Simulation summary

pristine (0001) facet of α-phase Al$_{2}$O$_{3}$, C atom (in C4H10Ga; bonded to 2 H, C and Ga, and to Al of the surface) of reacted GaEt3 (split into C4H10Ga (on Al and O) and C2H5 (on Al)), 0.73 nm⁻² coverage by r2SCAN on r2SCAN+rVV10 geometries (remark: other products may be lower) -> Bader charge of C (ground state) -0.65 e, Bader charge of C (with the core hole, counting its charge) -1.30 e, adsorbate's gain of Bader electrons with the core hole (which overstates the charge transfer) 0.18
dried a-SiO$_{2}$ with strained, exposed Si atoms and 1.4 free OH groups per nm², C atom (bonded to 3 H and Si; C-Si 1.87 Å; one of 5 alike) of intact adsorbed SiMe3(NHSiMe3), 0.69 nm⁻² coverage by r2SCAN on r2SCAN+rVV10 geometries (remark: one small patch, and a learned potential made the glass; the surface is metastable, as it has a lower form) -> Bader charge of C (ground state) -0.78 e, Bader charge of C (with the core hole, counting its charge) -1.41 e, adsorbate's gain of Bader electrons with the core hole (which overstates the charge transfer) 0.07, range of the initial-state C 1s shifts over the like atoms (highest less lowest) 0.19 eV
AlN [P63mc], C on N's site at the inversion domain boundary of the type IDB* on (10-10), charge -1 by r²SCAN -> Bader charge of C (on the site nearest the fault plane) -3.10 e, distance from C to its nearest atom (on the site nearest the fault plane) 1.875 Å, Bader charge of C (far from the fault) -3.09 e, distance from C to its nearest atom (far from the fault) 1.885 Å
clean Mo(110) surface, C atom (in C4H9S; bonded to 3 H and C) of reacted BuSH (split into C4H9S (on Mo) and H (on Mo)), 0.89 nm⁻² coverage by r2SCAN on r2SCAN+rVV10 geometries (remark: other products may be lower) -> Bader charge of C (ground state) 0.02 e
bare W(110), C atom (bonded to H and 2 C, and to 3 W of the surface) of intact adsorbed Ru(EtCp)2, coverage 0.88 per nm² by r2SCAN on r2SCAN+rVV10 geometries (remark: partly dissociated, with a bond stretched by over 18%) -> Bader charge of C (ground state) -0.47 e, Bader charge of C (with the core hole, counting its charge) -1.19 e, adsorbate's gain of Bader electrons with the core hole (which overstates the charge transfer) 0.79
bare NiSi(010), in the setting Pnma, whose b is the shortest axis, C atom (in C2H3O; bonded to O and C, and to Si and Ni of the surface) of reacted acetic acid (split into C2H3O (on Ni and Si) and OH (on Si)), coverage 0.89 per nm² by r2SCAN on r2SCAN+rVV10 geometries (remark: the thin slab distorts; the surface is metastable, as it has a lower form; other products may be lower) -> Bader charge of C (ground state) -0.20 e, Bader charge of C (with the core hole, counting its charge) -0.81 e, adsorbate's gain of Bader electrons with the core hole (which overstates the charge transfer) 0.96
bare Si(100), with buckled dimers (p(2×2)), C atom (bonded to 3 H and N) of intact adsorbed MeNH2, coverage 0.85 per nm² by r2SCAN on r2SCAN+rVV10 geometries -> Bader charge of C (ground state) 0.28 e, Bader charge of C (with the core hole, counting its charge) -0.80 e, adsorbate's gain of Bader electrons with the core hole (which overstates the charge transfer) 0.22
gaseous N,N'-dimethyl-2,4-pentanediimine (enamine) (Hnacnac), C atom (bonded to 3 H and C; C-C 1.50 Å), single molecule in vacuum by r2SCAN on r2SCAN+rVV10 geometries -> Bader charge of C (ground state) -0.02 e, Bader charge of C (with the core hole, counting its charge) -1.15 e
hydroxylated monoclinic HfO2(-111), with 2.3 terminal OH and 2.3 bridging OH per nm², C atom (bonded to 3 C and Hf; one of 2 alike) of intact adsorbed Hf(MeCp)2Me(OMe), coverage 0.76 per nm² by r2SCAN on r2SCAN+rVV10 geometries -> Bader charge of C (ground state) -0.16 e, Bader charge of C (with the core hole, counting its charge) -1.25 e, adsorbate's gain of Bader electrons with the core hole (which overstates the charge transfer) 0.11, range of the initial-state C 1s shifts over the like atoms (highest less lowest) 0.09 eV
bare Cu(111), C atom (bonded to 2 C and N) of intact adsorbed aniline, coverage 1.14 per nm² by r2SCAN on r2SCAN+rVV10 geometries -> Bader charge of C (ground state) 0.28 e, Bader charge of C (with the core hole, counting its charge) -0.88 e, adsorbate's gain of Bader electrons with the core hole (which overstates the charge transfer) 0.70
clean Ru(0001) surface, C atom (bonded to H and 2 C, and to Ru of the surface; one of 2 alike) of intact adsorbed thiophene, 0.99 nm⁻² coverage by r2SCAN on r2SCAN+rVV10 geometries (remark: at best metastable, as a reacted form is lower) -> Bader charge of C (ground state) -0.10 e, Bader charge of C (with the core hole, counting its charge) -1.19 e, adsorbate's gain of Bader electrons with the core hole (which overstates the charge transfer) 0.85
Nb [Im-3m], interstitial C at the coherent twin boundary on (112), after sliding sideways from the ideal structure by r²SCAN -> Bader charge of C (on the lowest site in the fault) -1.85 e, distance from C to its nearest atom (on the lowest site in the fault) 2.027 Å, Bader charge of C (far from the fault) -1.85 e, distance from C to its nearest atom (far from the fault) 2.042 Å, relaxation volume (far from the fault) 9.0 Å³